Calculated properties

r2SCAN run on interstitial O at the (211) twin boundary in θ-CuAl2, 1.36 solute atoms per nm² (remark: may include another fault beside the boundary) finished: minimum O-Al internuclear distance = 1.85 Å, grain boundary expansion relative to the clean boundary, measured along the boundary normal = 0.04 Å
r2SCAN run on interstitial oxygen in the Σ5 (210)[001] symmetrical tilt boundary of L1_2-ordered Al3Sc, 0.89 at/nm² of solute finished: minimum O-Al internuclear distance = 1.83 Å, minimum O-Sc internuclear distance = 2.20 Å, grain boundary expansion relative to the clean boundary, measured along the boundary normal = 0.05 Å
r2SCAN run on interstitial O at the asymmetric 52.2° grain boundary (3 -4 0)/(2 -11 10) (Σ75) in CsCl-type RuAl, site ranked 41 of 127 from the most stable by a learned potential, 0.75 solute atoms per nm² finished: minimum O-Al internuclear distance = 1.85 Å, net Bader charge of the O solute atom = -1.48 e, O solute Voronoi volume = 9.2 Å3
r2SCAN run on titanium trialuminide (I4/mmm), O interstitial, O at its preferred site, with 3 Al and 2 Ti in its coordination shell finished: shortest oxygen-aluminum distance = 1.84 Å, shortest oxygen-titanium distance = 2.10 Å, d(O–nearest ideal Al site) = 1.59 Å